We ran optB88-vdW//rev-vdW-DF2 on CH3CCH adsorbed on Al/Cu-terminated η2-CuAl(001) (axes b < c < a) (remark: the same calculation in rev-vdW-DF2 missed its lab check) and found that its E_ads (negative if bound) is -2.07 eV and its E_f (vs. CH4(g), H2(g)) is 2.70 eV.
We ran r2SCAN+rVV10 on a loss peak (mostly the O-H stretch of hydrogen-bonded OH bonded to Ga and In) in the infrared difference spectrum (after less before, reacting groups only, field normal to the surface, 20 cm-1 line width) of the step O-GaMe2* + H2O → O-GaMe(OH)* + CH4 (earlier: GaMe3 binds at O-H and loses Me as CH4) on amorphous InGaZnO4 slab bearing 6.9 OH per square nanometer of surface (1.2 nm² cell) (remark: such values missed their lab check in r2SCAN+rVV10; one small patch, and a learned potential made the glass; the product may have lower forms) and found that its ω_harm is 3386 1/cm.
When a Ga atom (bonded to 4 O; 2.58 Å from the defect) at an O vacancy (charge +2; the missing O was bonded to 1 Ga and 3 Zn; nearest metals Zn at 1.7 Å, Ga at 2.3 Å, Ga at 2.6 Å, Zn at 2.8 Å and Zn at 2.8 Å) in amorphous 1:3:6 indium-gallium-zinc oxide is calculated with LAK on r2SCAN geometries (remark: such values missed their lab check; a learned potential made the glass; includes a lasting rearrangement of the glass), the C_Q(⁷¹Ga) is 11.3 MHz.
We ran r2SCAN on r2SCAN+rVV10 geometries on a Cl atom (bonded to N of the surface) of reacted Cl2 (split into Cl (on Al) and Cl (on N)) on AlN(10-10) (clean surface) (coverage 1.08 per nm²) (remark: other products may be lower) and found that its ground-state Bader charge of Cl is -0.15 e.
When Ag at an interstitial site in anosovite-type tantalum(V) nitride (with the pure elements as reservoirs) is calculated with rev-vdW-DF2 with HSE06 band edges (remark: a lower state may be missing; not checked against measurements), the E_form (EF at midgap) is 0.90 eV and the defect charge state q (EF at midgap) is 1 e.
We ran rev-vdW-DF2 on an ordered monolayer of the thiol C11H25NS (R-SH → RS* + H*, R = 11-aminoundecyl, H* on a surface anion) on bare (10-10)-oriented GaN surface (3.04 molecules per nm², 1 per cell) (remark: this kind of calculation missed its lab check) and found that its monolayer thickness d between the uppermost atoms of the uncoated substrate and of the molecules, neglecting H is 9.8 Å.
When vacancy-trapped helium in cubic aluminum (Al) (Fm-3m, no. 225) (He next to 12 Al) is calculated with r2SCAN meta-GGA, the q_Bader(He) is -0.10 e and the helium atomic volume V from Bader partitioning is 6.3 Å3.
We ran r2SCAN+rVV10//rev-vdW-DF2 on the reaction SiH2Cl2* → SiHCl2* + H* on Ru/Si-terminated CsCl-type RuSi(110) precovered with 12.3 O per nm² (0.97 nm² cell) (remark: the same calculation in rev-vdW-DF2 missed its lab check on clean surfaces' barriers; the surface itself rearranges; it may split as it lands; the layer has a lower arrangement that the search missed; the search may have missed a lower arrangement of the layer; may include a further rebuilding of the surface; no saddle, and the path may rise further; the top lies below the separated reactants or products) and found that its maximum energy along the proposed reaction path, relative to the adsorbed reactant is 0.17 eV.
When F at an interstitial site in trigonal tantalum hemicarbide (Ta2C) (P-3m1, no. 164) (most stable site, F next to 4 Ta, F taken from F2 gas) is calculated with RPBE on rescaled r2SCAN geometries (remark: not checked against measurements), the E_sol (no ZPE) is -0.30 eV and the dissolution energy with r2SCAN zero-point correction is -0.23 eV.
When Ru(C6H6)(chd) adsorbed on Ru(0001) precovered with 7.5 CO per nm² (1.59 nm² cell, chd: 1,3-cyclohexadiene) is calculated with rev-vdW-DF2, the net Bader charge of the adsorbate is 0.35 e, the adsorption-induced work function change is -1.23 eV and the highest harmonic vibrational frequency of the adsorbate is 3132 1/cm.
When Cl substituting for Cu at the (101)[010] symmetric tilt grain boundary in θ-CuAl2 (1.08 solute atoms per nm²) is calculated with DFT (PBEsol) (remark: not checked against measurements; a lower structure of the clean boundary exists), the energy of segregation from the same kind of site in bulk CuAl2 to the most stable site (negative if bound) is -1.01 eV.
We ran r2SCAN meta-GGA on Mn substituting for Si at the Σ9 (221)[1-10] symmetric tilt grain boundary in fluorite CoSi2 (substituting for Si 3.6 Å from the boundary plane, one solute atom per 1.27 nm²) (remark: not checked against measurements) and found that its E_seg relative to a substitutional site in bulk CoSi2 (negative if bound) is -0.03 eV.
When an O atom (bonded to 1 In and 3 Zn; 3.89 Å from the defect) at interstitial H (charge +1; as a hydroxyl; nearest metals Zn at 2.3 Å, Zn at 2.4 Å, In at 2.5 Å, Zn at 2.5 Å and Zn at 2.6 Å) in amorphous oxide of In and Zn in the atomic ratio 1:2 is calculated with r2SCAN meta-GGA (remark: not checked against measurements; a learned potential made the glass; without the cell's charged background, about 0.2 eV higher per unit of positive charge; with the core hole its sign may differ), the ΔEB(O 1s, initial state) with respect to the pristine-film O average is 0.31 eV and the initial-state oxygen 1s core-electron binding energy minus that of the same atom without the defect is 0.03 eV.
When CH2NC on the Si/Ti-terminated C54 TiSi2(131) surface (a < b < c setting) is calculated with rev-vdW-DF2, the net Bader charge of the adsorbate is -1.44 e, the adsorbate-induced work function change, one adsorbate per 1.11 nm² is -0.35 eV and the highest harmonic vibrational frequency of the adsorbate is 3130 1/cm.
When a surface N atom (bonded to 2 H, and to Si of the adsorbate; donating an H bond to N; 1.3 Å above the adsorbate-free surface's top heavy atom) beside reacted Si2H6 (split into H5NSi (with NH2 from the slab, with no bond to the surface) and SiH3 (on Si)) on NH2/H-terminated Si(100)-(2×1) (one of each per dimer, all NH2 on the same side of the dimer row) (coverage 0.85 per nm²) is calculated with r2SCAN+rVV10 (remark: other products may be lower), the shortest N-H bond distance is 1.01 Å, the maximum N–H bond length is 1.02 Å, the substrate–adsorbate bond distance d(N–Si) is 1.72 Å and the H-bond distance between its own H and the accepting N atom is 2.14 Å.
When neutral aqueous hydrolysis of SiF3–N(CH3)SiH3 (a cluster mimicking SiCN) at the Si–N bond (3 further explicit waters, in pure water, associative path) is calculated with ωB97M-V/SMD//B3LYP-D4 (remark: this method missed its lab check; the change with temperature is unreliable; ωB97M-V's Si-N barriers are far below those from measured etch rates), the largest free energy barrier at 80 °C measured from the reactants or any preceding minimum is 50.1 kJ mol⁻¹, the log10 of the Eyring rate constant per bond (s⁻¹) in pure water at 80 °C is 5.5, the largest free energy barrier at 160 °C measured from the reactants or any preceding minimum is 63.6 kJ mol⁻¹ and the log10 of the Eyring rate constant per bond (s⁻¹) in pure water at 160 °C is 5.3.
When a free-standing 1.13 nm thick (111) film of Pt (Fm-3m) (5 atomic layers, with 7.5 Cl atoms/nm² adsorbed in an ordered layer on the top face, 300 K, current along [10-1], by projection on atomic spheres) is calculated with DFT (PBEsol) (remark: the adsorbed atoms are so close that they probably repel and overlap), the relative contribution of adsorbed chlorine to the ballistic conductance is 1.5 %, the relative contribution of atomic layer 1 from the top to the ballistic conductance is 16.0 %, the relative contribution of atomic layer 2 from the top to the ballistic conductance is 20.7 %, the relative contribution of atomic layer 3 from the top to the ballistic conductance is 20.7 %, the relative contribution of atomic layer 4 from the top to the ballistic conductance is 22.2 % and the relative contribution of atomic layer 5 from the top to the ballistic conductance is 18.8 %.
When gaseous BMe3(OMe2) (name: (dimethyl ether)trimethylboron) is calculated with ωB97X-D3(BJ), the energy of zero-point vibrations is 5.394 eV.
When a neutral Sb atom on N's site in H-covered AlN(0001)-2×2 with N adatoms (1.00 nm² cell) is calculated with r2SCAN+rVV10 (remark: includes a rearrangement of the surface; its k-points omit Γ, so the gap may be too wide), the computed gap of the thin slab with its surface states (with Sb in an adatom's place) is 3.21 eV and the computed slab band gap including surface states, Sb in the second atomic layer is 2.56 eV.
When a S-for-O substitution neighboring a N-for-O substitution in monoclinic hafnium oxide (charge 0, spin 1/2, on the O site with 4 Hf at a mean 2.20 Å and the O site with 3 Hf at a mean 2.08 Å, about C1 symmetry, nucleus: S with 5 Hf at 2.43 to 3.07 Å, 1 N at 2.49 Å and 3 O at 2.62 to 2.72 Å, part of the defect, 2.49 Å from the atom with the most spin) is calculated with DD-PBE0 on HSE06 geometries (remark: this charge is never the stable one), the ³³S quadrupolar coupling constant CQ is -18.9 MHz and the Voronoi atomic spin population ρ is 0.380 electrons.
We ran TASK on a Ga dangling bond with three N back-bonds plus an added Cl atom near the interface between Si3N4 and the polar faces of Al0.25Ga0.75N (0.6 Å into the Al0.25Ga0.75N from interface 1, the metal face, (0001), of Al0.25Ga0.75N against Si3N4) (remark: one site in one model; a metastable level in HSE06; the glass itself may hold the carrier; a lower structure may be missing; the passivant also bonds to other atoms; the carrier is trapped on other atoms nearby; the same calculation in HSE06 missed its lab check) and found that its ε(+1/0) − E_VBM, Al0.25Ga0.75N is 0.38 eV.
When the band of the symmetric Ru-C stretch of C bonded to O and Ru (mixed with the skeletal bend at C bonded to O and Ru; one mode per cell) at the reacting site after the step Ru(chd)(CO)3 → Ru(chd)(CO)2* + CO (chd = 1,3-cyclohexadiene) on (0001)-oriented α-Al2O3 with a hydroxylated surface (15.3 bridging OH sites/nm²) (1.4 nm² cell) is calculated with rev-vdW-DF2 (remark: not checked against measurements; the product may have lower forms), the surface-normal component of the infrared intensity per cell is 4.2 km/mol.
We ran r2SCAN+rVV10 on ZnO in the NaCl (B1) structure containing 16.7% cobalt on the metal sites (stress-free, one quasi-random Zn40Co8O48 cell) and found that its effective coordination number of zinc is 6.0, its average first-shell bond length of Zn is 2.125 Å, its effective coordination number of cobalt is 6.0, its average first-shell bond length of Co is 2.124 Å, its effective coordination number of oxygen is 6.0 and its average first-shell bond length of O is 2.125 Å.
We ran HSE06-D3//r2SCAN+rVV10 on Si2Cl6-adsorbed slab of hydroxylated β-Ga2O3(010) with 5.8 terminal OH and 5.8 bridging OH per nm² (coverage 0.73 per nm², reacted: split into Si2Cl5 (on O) and Cl (on Ga), 1 Si-Cl bond opened) (remark: not checked against measurements; other products may be lower) and found that its reactive adsorption energy relative to the gas-phase molecule (negative = exothermic) is -2.15 eV.
When MoO2Br2 adsorbed on Si-terminated Mo3Si(110) precovered with 7.4 Br per nm² (1.35 nm² cell) is calculated with rev-vdW-DF2, the net Bader charge of the adsorbate is -0.01 e, the adsorption-induced work function change is 0.14 eV and the highest harmonic vibrational frequency of the adsorbate is 990 1/cm.
We ran PBE0-D4//rev-vdW-DF2 on solid Ca(C13H25N2)2 (C13H25N2 has SMILES CC(=CC(C)=NC(C)(C)C)[N-]C(C)(C)C) (molecular crystal, space group P21/c, 4 formula units per primitive cell, hypothetical packing copied from the Sr analogue) (remark: the same calculation in rev-vdW-DF2 missed its lab check on differences between like compounds) and found that its energy of sublimation in the static-lattice approximation is 116.6 kJ mol⁻¹, its enthalpy of sublimation at 298 K, estimated as the static sublimation energy minus 2RT is 111.7 kJ mol⁻¹ and its D4 term of the sublimation energy excluding zero-point and thermal effects is 147.9 kJ mol⁻¹.
When the gas-phase ligand exchange ScCp2Cl + AlCl3 → ScCpCl2 + AlCpCl2 is calculated with ωB97X-D3(BJ), the interatomic distance R(Sc-Cl) of the newly created bond in the first product is 2.30 Å, the Mayer bond index for the Sc-Cl bond formed in the first product is 1.04, the net atomic charge of Sc in the first product by Hirshfeld partitioning is 0.54 e, the newly formed Al–C bond distance in product 2 is 2.19 Å, the MBO of the newly formed Al–C bond in product 2 is 2.18 and the Hirshfeld partial charge q(Al) in the second product is 0.46 e.
We ran HSE06 on r2SCAN geometries on Ni interstitial in a-Ga2O3 (mean over cells' lowest sites) (remark: not checked against measurements; a learned potential made the glass) and found that its (3+/2+) level relative to the valence band maximum is 0.35 eV.
When gaseous RhCp(chd) (name: (1,3-cyclohexadiene)(cyclopentadienyl)rhodium) is calculated with G0W0@ωB97X-D3(BJ)//ωB97X-D3(BJ) (remark: not checked against measurements), the BE of occupied level 19 (levels counted from the highest, degeneracies grouped) is 19.3 eV, the BE of occupied level 20 (levels counted from the highest, degeneracies grouped) is 19.8 eV, the BE of occupied level 21 (levels counted from the highest, degeneracies grouped) is 22.4 eV, the BE of occupied level 22 (levels counted from the highest, degeneracies grouped) is 22.9 eV, the BE of occupied level 23 (levels counted from the highest, degeneracies grouped) is 23.6 eV and the BE of occupied level 24 (levels counted from the highest, degeneracies grouped) is 25.9 eV.
We ran r2SCAN+rVV10 on zinc-doped zinc blende BeO, 33.3 at.% on the cation sublattice (stress-free, one quasi-random Be32Zn16O48 cell) and found that its effective coordination number of beryllium is 3.9, its average first-shell bond length of Be is 1.668 Å, its effective coordination number of zinc is 4.0, its average first-shell bond length of Zn is 1.931 Å, its effective coordination number of oxygen is 3.4 and its average first-shell bond length of O is 1.706 Å.
When an O atom (bonded to 3 Ga at 1.81 to 2.16 Å) in amorphous oxide of Ga and Zn in the atomic ratio 5:1 (defect-free, quenched sample 4) is calculated with LAK on r2SCAN geometries (remark: such values missed their lab check; a learned potential made the glass), the ¹⁷O quadrupolar coupling constant C_Q is 5.50 MHz.
When a B-for-Te substitution in tellurobismuthite (bismuth telluride) (on the 6c site with 3 Bi + 2 Te neighbours at a mean 3.36 Å) is calculated with HSE06 hybrid DFT (remark: spin-orbit coupling matters here, and is left out; an unsure finite-size correction; this method missed its lab check), the (5+/-) level relative to the valence band maximum is 0.41 eV and the (5+/-) level's depth below the conduction band minimum is 0.46 eV.